DFT results

wurtzite aluminum nitride, magnesium-carbon pair (Mg_Al–C_N), charge +1, spin 1/2, about C1 symmetry, nucleus: Al with 3 N at 1.85 to 1.90 Å and 1 C at 2.25 Å, 2.25 Å from the atom with the most spin by hybrid DFT (HSE06) (remark: this charge is never the stable one; the isotropic part lacks core polarization) => isotropic component of the aluminum-27 hyperfine interaction 26.8 MHz, ²⁷Al dipolar hyperfine coupling b (A∥ = a_iso + 2b) 6.78 MHz
alpha-aluminum oxide, chromium incorporated on the aluminum sublattice (Cr_Al), charge +2, spin 1/2, about C1 symmetry, nucleus: Al with 6 O at 1.82 to 2.05 Å, 2.84 Å from the atom with the most spin by r²SCAN on HSE06 geometries (remark: the isotropic part lacks core polarization) => isotropic component of the aluminum-27 hyperfine interaction 16.8 MHz, ²⁷Al dipolar hyperfine coupling b (A∥ = a_iso + 2b) 1.67 MHz